Calculated properties

compound; space group; system; functional; remark; result
(100)-oriented Si0.5Ge0.5 in the 2×1 dimer reconstruction with one chemisorbed H at every dimer atom; -; "C atom (in CH3O; bonded to 3 H and O) of reacted HCHO (turned into CH3O (with H from the slab, on Si)), adsorbed at a surface density of 0.82 × 10¹⁴ per cm²"; r2SCAN ΔSCF on r2SCAN+rVV10 geometries; "not checked against measurements; one random arrangement of the alloy; other products may be lower"; "core-level C 1s binding-energy shift (relative to C bonded to 2 H and O in gaseous HCHO) -3.74 eV; initial-state part of the C 1s shift (relative to C bonded to 2 H and O in gaseous HCHO) -1.16 eV; final-state (screening) part of the C 1s shift (relative to C bonded to 2 H and O in gaseous HCHO) -2.58 eV"
SiH3SiH2SiH2 on the Si-terminated (10-12) surface of TaSi2 precovered with 7.9 Br/nm²; -; 1.53 nm² of surface per periodic cell; r2SCAN+rVV10//rev-vdW-DF2; "the same calculation in rev-vdW-DF2 missed its lab check on clean surfaces; the surface itself rearranges; the layer rearranges into a higher form than its reference, and a lower one may exist; an adsorbed state may be short-lived; the layer has a lower arrangement that the search missed; may include a further rebuilding of the surface"; change in adsorption energy from the clean surface (positive if weaker) 1.76 eV
amorphous In-Ga-Zn oxide (In:Ga:Zn = 1:4:1); -; "Ga atom (bonded to 5 O; 3.34 Å from the defect) at an O vacancy (charge 0; the missing O was bonded to 1 In and 2 Ga; nearest metals Ga at 1.8 Å, In at 1.8 Å, Ga at 2.6 Å, Ga at 3.3 Å and Ga at 3.3 Å)"; r2SCAN meta-GGA; "not checked against measurements; a learned potential made the glass; with the core hole its sign may differ"; "initial-state Ga 1s binding-energy shift (relative to its element's mean in the defect-free film) -0.45 eV; initial-state Ga 1s binding-energy shift (relative to the same atom without the defect) 0.03 eV"
additional iridium atom in the amorphous Zr2Al2O7 matrix; -; q = 0, average of the lowest-energy sites of the cells; r2SCAN meta-GGA; "not checked against measurements; a learned potential made the glass"; "solution energy (against bulk Ir) 4.14 eV; solution energy (against a free Ir atom) -2.96 eV"
ZrSi2; Cmcm, orthorhombic; vacancy-mediated Ti diffusion, substitutional on the Zr site, bound to V_Zr, lattice parameters c < a < b; optB86b-vdW on r2SCAN geometries; the same calculation in r2SCAN missed its lab check; activation energy of diffusion at a fixed vacancy concentration 4.84 eV
gaseous SnMe3(CH2tBu); -; name: trimethyl(neopentyl)tin; binary-encounter-Bethe (BEB) theory on G0W0 levels//ωB97X-D3(BJ); not checked against measurements; electron energy at the peak of the ionization cross section 68 eV
a vacancy of O at the 180° domain wall on (010) in polar orthorhombic (Pca21) HfO2; -; with the tetragonal pattern reversed and the polar layers in register, which is locally Pbca, at +1% biaxial strain across the polar axis, charge +2, defect at (0.25, 0.75, 0.25) of the non-polar parent's cell, 3-fold O site, one defect per 53 Å² of wall, wall moving with oxygen crossing the cation plane; r2SCAN on r2SCAN+rVV10 geometries; "not checked against measurements; uncorrected for its images' field, which can attract the wall"; "barrier for the wall to step through the defect (easier direction) 1.014 eV; barrier for the wall to step through the defect (harder direction) 1.082 eV; highest overall climb for the wall to pass the defect (easier direction) 1.226 eV; highest overall climb for the wall to pass the defect (harder direction) 1.226 eV"
bilayer of GaSe-type GaInS2 (S-Ga-In-S from the bottom) on PtSe2 midway between AbC AccA and AbC BaaB stacking; -; anion positions in capital letters, lowest plane first, strained to remove the lattice mismatch; HSE06-D3(BJ) on r2SCAN+rVV10 geometries; "not checked against measurements; sensitive to the layer spacing, which this method didn't relax"; energy relative to AbC AccA stacking 29.49 meV per unit cell